DFT results

| Formula | Space group | Functional | ⟨q_Bader⟩(Ca) [e] | ⟨q_Bader⟩(Pd) [e] | ⟨q_Bader⟩(Sb) [e] |
|---|---|---|---|---|---|
| Ca3PdSb2 | #62 | r2SCAN+rVV10 | 1.39 | -1.00 | -1.58 |